| formula | system | functional | remark | result |
|---|---|---|---|---|
| amorphous In-Ga-Zn oxide (In:Ga:Zn = 3:1:1) | In atom (bonded to 6 O at 2.08 to 2.35 Å), defect-free, quenched sample 7 | DFT (r2SCAN) | such values missed their lab check, which had only other elements; a learned potential made the glass | indium-115 quadrupolar coupling C_Q 144 MHz; EFG tensor asymmetry 0.83 |
| amorphous In-Ga oxide (In:Ga = 2:1) | In atom (bonded to 6 O at 2.13 to 2.24 Å), defect-free, quenched sample 5 | HSE06 on r2SCAN geometries | such values missed their lab check, which had only other elements; a learned potential made the glass | indium-115 quadrupolar coupling C_Q -163 MHz |
| a-InGaZnO (In:Ga:Zn = 3:2:1) | In atom (bonded to 5 O; to 6 O without the defect; 2.86 Å from the defect) at interstitial H (charge -1; as a hydroxyl; nearest metals Zn at 2.4 Å, Ga at 2.4 Å, Ga at 2.5 Å, Ga at 2.7 Å and In at 2.9 Å) | LAK on r2SCAN geometries | such values missed their lab check, which had only other elements; a learned potential made the glass; metals trap two of the electrons, and in HSE06 such forms are almost never as stable as charge +1; includes a lasting rearrangement of the glass | indium-115 quadrupolar coupling C_Q -300 MHz |
| a-InGaO (In:Ga = 3:1) | In atom (bonded to 5 O; 3.58 Å from the defect) at interstitial H (charge +1; as a hydroxyl; nearest metals Ga at 2.5 Å, In at 2.5 Å, Ga at 2.7 Å, In at 2.7 Å and Ga at 3.0 Å) | LAK on r2SCAN geometries | such values missed their lab check, which had only other elements; a learned potential made the glass; includes a lasting rearrangement of the glass | indium-115 quadrupolar coupling C_Q 275 MHz |
| a-InZnO (In:Zn = 5:1) | In atom (bonded to 6 O; 3.29 Å from the defect) at interstitial H (charge -1; as H on metal; nearest metals In at 1.9 Å, In at 2.0 Å, In at 2.8 Å, Zn at 3.0 Å and In at 3.2 Å) | DFT (r2SCAN) | such values missed their lab check, which had only other elements; a learned potential made the glass; usually not the lowest form at this charge; includes a lasting rearrangement of the glass | indium-115 quadrupolar coupling C_Q -134 MHz; EFG tensor asymmetry 0.86 |
| a-InZnO (In:Zn = 2:1) | In atom (bonded to 5 O; 3.43 Å from the defect) at an O vacancy holding one H (charge -1; as H on metal; the missing O was bonded to 2 In and 1 Zn; nearest metals In at 1.4 Å, In at 2.0 Å, Zn at 3.1 Å, Zn at 3.2 Å and In at 3.7 Å) | LAK on r2SCAN geometries | such values missed their lab check, which had only other elements; a learned potential made the glass; metals trap two of the electrons, and in HSE06 such forms are almost never as stable as charge +1; includes a lasting rearrangement of the glass; the sign means little, as η is near 1 | indium-115 quadrupolar coupling C_Q -208 MHz |